Simulation summary

Task: estimate the HSE result for an interstitial H atom in silver gallium telluride (AgGaTe2) [I-42d, No. 122].
Answer: transition level above valence band (+1/-1) 0.78 eV and transition level below conduction band (+1/-1) 0.49 eV

Task: estimate the r2SCAN with HSE06 band edges result for a substitutional Nb impurity at the W site in Mg3N4W [Pmn21, No. 31].
Answer: unpaired electrons (charge +3) 0.00, unpaired electrons (charge +2) 1, unpaired electrons (charge 0) 1 and unpaired electrons (charge -1) 0.00

Q: What does r2SCAN+rVV10 with HSE06 band edges give for a vacant S site in MoS2Se2W [P-6m2, No. 187] (remark: further charges may be stable)?
A: The unpaired electrons (charge 0) is 0.00 and the unpaired electrons (charge -1) is 1.

Task: estimate the r2SCAN with HSE06 band edges result for a substitutional Sr impurity at the Ag site in AgGeO5Sb [C2/c, No. 15] (in the growth that favours it most) (remark: further charges may be stable).
Answer: formation energy with Fermi level at valence band top (charge +1) -0.74 eV

Q: What does r2SCAN with HSE06 band edges give for a substitutional Sr impurity at the Ag site in silver indium tungstate (AgInW2O8) [P2/c, No. 13] (remark: further charges may be stable)?
A: The transition level above valence band (+1/0) is 2.80 eV and the transition level below conduction band (+1/0) is 0.72 eV.

Task: estimate the r2SCAN with HSE06 band edges result for a Li antisite on the Ho site in B3HoLi6O9 [P21/c, No. 14] (remark: further charges may be stable).
Answer: unpaired electrons outside 4f shells (charge -1) 1 and unpaired electrons outside 4f shells (charge -2) 0.00

Q: What does r2SCAN with HSE06 band edges give for C on N's site in Zn2SnSiN4 [Pmn21] (site 4b at 0.22 0.82 0.89)?
A: The emission width at 300 K (electron capture at charge 0) is 0.45 eV.

Task: estimate the r²SCAN result for C6NbTi5 [C2/m, No. 12].
Answer: formation energy -0.9 eV per atom